DFT results

r2SCAN meta-GGA run on sodium metasilicate in Cmc2₁ finished: largest longitudinal piezoelectric stress constant = 0.56 C/m2, longitudinal d_max = 5.7 pC/N, largest shear piezoelectric strain coefficient = 7.1 pC/N, hydrostatic piezoelectric strain coefficient (magnitude) = 1.4 pC/N, largest longitudinal open-circuit electric field per unit uniaxial stress = 96.0 mV m/N, largest squared thickness coupling factor = 4.3 %